{"compound": "ZnMe2 adsorbed on fluorinated monoclinic HfO2(-111), with 18.3 F per nm²", "system": "intact molecule, surface coverage 0.76 nm^-2", "method": "r²SCAN+rVV10", "remark": "the surface is metastable, as it has a lower form", "deformation energy of the surface [eV]": 0.01, "deformation energy of the adsorbate [eV]": 0.01, "ΔE_int of the deformed adsorbate and slab [eV]": -0.48, "nonlocal dispersion component of E_ads [eV]": -0.29}
{"compound": "0.25 ML O(hcp)/Ru(0001)-(2×2)", "system": "C atom (bonded to 3 H and O; one of 4 alike) of intact adsorbed Hf(OMe)4, adsorbed at an areal density of 0.99/nm²", "method": "r²SCAN on r²SCAN+rVV10 geometries", "C Bader charge (ground state) [e]": 0.54, "Q_Bader of C (final state, incl. core-hole charge) [e]": -0.55, "increase in the adsorbate's Bader electron population with the core hole (an overestimate of the charge transfer)": 0.36, "initial-state ΔBE(C 1s) range across like atoms (max − min) [eV]": 0.11}
{"compound": "BH2Cl adsorbed on Rh(211)", "method": "detailed balance with unit sticking on RPBE//rev-vdW-DF2", "remark": "the same calculation in rev-vdW-DF2 missed its lab check on binding energies", "common logarithm of the desorption rate coefficient k_des in s⁻¹ at 200 °C": -0.1, "common logarithm of the desorption rate coefficient k_des in s⁻¹ at 300 °C": 2.9, "common logarithm of the desorption rate coefficient k_des in s⁻¹ at 400 °C": 4.9}
{"compound": "P63mc 4H-SiC with 6.25% In occupancy of the C sublattice (3.0×10²¹ cm⁻³)", "system": "neutral dopant in a periodic supercell, hexagonal site with 4 Si neighbors, undoped r2SCAN lattice parameters, 3m site symmetry, without SOC", "method": "LAK on r²SCAN geometries", "remark": "not checked against measurements; another form is close in energy, and other methods may prefer it; the conduction band edge is ill-defined", "doping-induced shift of the lowest majority-spin CBM sublevel [eV]": -2.978, "share of spectral weight held by the lowest level resulting from the splitting of the majority-spin CBM [%]": 11, "doping-induced shift of the second-lowest sublevel of the split conduction band edge (majority spin) [eV]": -0.123, "spectral weight of the second-lowest level into which the conduction band edge splits (majority spin) [%]": 14, "shift on doping of the third-lowest level into which the conduction band edge splits (majority spin) [eV]": 0.105, "spectral weight of the third-lowest level into which the conduction band edge splits (majority spin) [%]": 38}
{"compound": "isolated slab of 8 cation layers cleaved from bulk α-Al2O3 (corundum, R-3c) along the (0001) plane", "system": "indices in the a, b, c = 4.8, 4.8, 13.0 Å setting, adsorbate-free", "method": "r²SCAN on r²SCAN+rVV10 geometries", "remark": "not checked against measurements", "specific surface energy (mean of both faces) [J m⁻²]": 1.92, "energy relative to the bulk α (corundum, R-3c) phase [meV per cation]": 292.4, "absolute value of the vacuum-level discontinuity across the film [eV]": 0.00}
{"compound": "tetragonal Ir2CaGe2", "space_group": "I4/mmm, #139", "system": "r2SCAN lattice parameters and atomic positions", "method": "r²SCAN + Boltzmann transport with a constant mean free path", "remark": "this method missed its lab check; the bands' parts of the mean Hall coefficient nearly cancel, so unequal scattering could change even its sign", "1/(e·abs(mean R_H)) at 295 K [×10²² cm⁻³]": 11.6, "ratio of Hall mobility to mean free path (in nm) at 295 K [cm²/Vs]": 0.282}
{"compound": "Ru(CH2C(CH)CH2)(CO)3 adsorbed on Ru/Si-terminated CsCl-type RuSi(110)", "method": "RPBE//rev-vdW-DF2", "remark": "the same calculation in rev-vdW-DF2 missed its lab check", "ΔE_f [Ru(s), CH4(g), H2O(g), H2(g) reference] [eV]": 11.27}
{"compound": "aqueous cleavage of the Si-O bond of SiF3-OSi(CH3)3 (a cluster model of a silylated oxide or low-k film) by HF with H3O⁺", "system": "3 additional explicit water molecules, 1 M preassociated etchant, associative pathway", "method": "LC-ωPBE-D3(BJ)/SMD//B3LYP-D4", "remark": "this method missed its lab check", "maximum Gibbs energy rise from the reactants or any minimum to a later transition state at 25 °C [kJ/mol]": 59.5, "log10 of the Eyring rate constant per bond (s⁻¹) at 25 °C and 1 M preassociated etchant": 2.4}